Calculated properties

When CaMnP2O7 in P-1 (at 300 K) is calculated with r²SCAN+U, the frequency at which the normalised accumulated lattice thermal conductivity reaches 50% is 69 1/cm and the frequency at which the normalised accumulated lattice thermal conductivity reaches 90% is 240 1/cm. We ran r²SCAN on Ca2ZnAsP in Cmc21 and found that its one-dimensional rms displacement of Ca atoms at 298 K is 0.100 Å, its one-dimensional rms displacement of Zn atoms at 298 K is 0.102 Å, its one-dimensional rms displacement of As atoms at 298 K is 0.085 Å and its one-dimensional rms displacement of P atoms at 298 K is 0.093 Å.